FeCrO3 [R-3], neutral chromium vacancy (V_{Cr}), 40 atoms per supercell by r²SCAN+rVV10 => total spin magnetic moment of the cell 22 Bohr magnetons, max. atomic spin moment m_s 3.812 Bohr magnetons
Mg3SeTe2 [I-4m2], neutral magnesium vacancy (V_{Mg}) (next to 4 Te), 30 atoms per supercell by r2SCAN => total spin magnetic moment of the cell 2 Bohr magnetons, max. atomic spin moment m_s 0.237 Bohr magnetons
LaKO2 [R-3m], neutral lanthanum interstitial (La_{i}), 28 atoms per supercell by SCAN => total spin magnetic moment of the cell 1 Bohr magnetons, max. atomic spin moment m_s 0.262 Bohr magnetons
KI [Fm-3m], neutral K vacancy, 32-atom cell by LDA (remark: doubtful) => total spin magnetic moment of the cell 0.000 Bohr magnetons, max. atomic spin moment m_s 0.000 Bohr magnetons